Q: What does DFT (r2SCAN) give for Ag→Ni substitution (Ag in place of Ni) at the Σ3 (112)[1$\bar{1}$0] symmetric tilt GB in CsCl-structure NiAl (most stable site, one solute atom per 0.80 nm²)?
A: The shortest Ag-Al distance from the solute is 2.54 Å, the shortest Ag-Ni distance from the solute is 2.56 Å and the Voronoi volume of the Ag solute is 13.3 Å³.